DFT results

Calculations on PdPt$_3$Cu$_6$ [P2$_1$/m] with DFT (r2SCAN) yield a per-atom electron population of the occupied Pd(4d) states of 9.5, an E$_F$-referenced center of mass of the occupied Pd 4d partial DOS of -2.64 eV, a per-atom electron population of the occupied Pt(5d) states of 9.2, an E$_F$-referenced center of mass of the occupied Pt 5d partial DOS of -3.09 eV, a per-atom electron population of the occupied Cu(3d) states of 9.8 and an E$_F$-referenced center of mass of the occupied Cu 3d partial DOS of -2.38 eV.